DFT results

trigonal Ge<sub>2</sub>Sb<sub>2</sub>Te<sub>5</sub>, -0.5% uniaxial strain along [1-100] / rev-vdW-DF2 / E<sub>strain</sub> 0.152 meV atom⁻¹ / σ<sub>uniaxial</sub> (tensile > 0) -0.314 GPa
rutile TiO2 [P42/mnm], +1.5% biaxial strain in the (001) plane / MACE-MPA-0 (machine-learned potential) / E<sub>strain</sub> 4.735 meV atom⁻¹ / avg. in-plane stress (+ = tension) 4.616 GPa
MoSe<sub>5</sub>Te<sub>3</sub>W<sub>3</sub> [#156], +1.5% shear strain between [11-20] and [0001] / rev-vdW-DF2 / E<sub>strain</sub> 0.277 meV atom⁻¹ / shear stress τ 0.267 GPa
2H-AsIn, +1% biaxial strain in the (0001) plane / SevenNet-0 (machine-learned potential) / E<sub>strain</sub> 1.251 meV atom⁻¹ / avg. in-plane stress (+ = tension) 0.658 GPa
Cl<sub>2</sub>Ni, two-dimensional (2D) nanosheet, +2.4% biaxial strain in its plane / PET-OMat-S (machine-learned potential) / E<sub>strain</sub> 8.017 meV atom⁻¹ / mean in-plane 2D stress (positive = tensile) 1.458 N/m
BiO<sub>2</sub>ScTe [#107], -3% biaxial strain in the (110) plane / DFT (PBEsol) / E<sub>strain</sub> 19.45 meV atom⁻¹ / avg. in-plane stress (+ = tension) -5.937 GPa
AlAs<sub>3</sub>Ga<sub>2</sub> [#156], +0.8% biaxial strain in the (0001) plane / GFN1-xTB (tight binding) / E<sub>strain</sub> 1.058 meV atom⁻¹ / avg. in-plane stress (+ = tension) 0.893 GPa
BaTiO3 [Amm2], -2.4% biaxial strain in the (001) plane / AM05 / E<sub>strain</sub> 16.64 meV atom⁻¹ / avg. in-plane stress (+ = tension) -9.021 GPa
CdSSeZn [#156], +2.4% biaxial strain in the (0001) plane, other dimensions held / PBE+D3(BJ) / E<sub>strain</sub> 11.00 meV atom⁻¹ / avg. in-plane stress (+ = tension) 2.966 GPa
delafossite CuRhO2 [R-3m], +3% biaxial strain in the (0001) plane / SevenNet-0 (machine-learned potential) / E<sub>strain</sub> 12.00 meV atom⁻¹ / avg. in-plane stress (+ = tension) 4.981 GPa
W4SSe7 [P3m1], +1% biaxial strain in the (0001) plane / PBE+D3(BJ) / E<sub>strain</sub> 2.513 meV atom⁻¹ / avg. in-plane stress (+ = tension) 2.263 GPa
SSe<sub>3</sub>Zr<sub>2</sub>, two-dimensional (2D) nanosheet, +1.5% biaxial strain in its plane / MACE-MPA-0 (machine-learned potential) / E<sub>strain</sub> 4.282 meV atom⁻¹ / mean in-plane 2D stress (positive = tensile) 1.069 N/m